DFT results

- PdTl6Te2 (#225): r2SCAN+rVV10 magnetic moment per atom 0.00 Bohr magnetons per atom
- Mn3Se2S (#59): r2SCAN+rVV10 theoretical energy gap 1.02 eV
- YMnF6 (#15): r2SCAN+U (remark: the magnetic order is undecided) magnetic moment per atom 0.00 Bohr magnetons per atom
- WSe3 (#3): r2SCAN+rVV10 magnetic moment per atom 0.00 Bohr magnetons per atom